Ta2Mo2S7Te (space group P3m1), neutral Mo vacancy (site 1 of 2), 36-atom cell, from the pure elements; vdW-DF2 (remark: doubtful: it includes the strain energy of another functional's geometry); defect formation enthalpy ΔH_f: 5.0 eV